Simulation summary

## Ti-Ta-Nb-Al compound Ti₄TaNb₂Al₉ (Pmmm, No. 47), +3% biaxial strain in the (010) plane
DFT-LDA results
a: 5.720 Å
cell length b: 5.470 Å
c lattice constant: 8.319 Å
D_calc: 5.111 g cm⁻³
average nearest-neighbour interatomic distance: 2.729 Å
shortest Ti–X distance (X in the first shell): 2.735 Å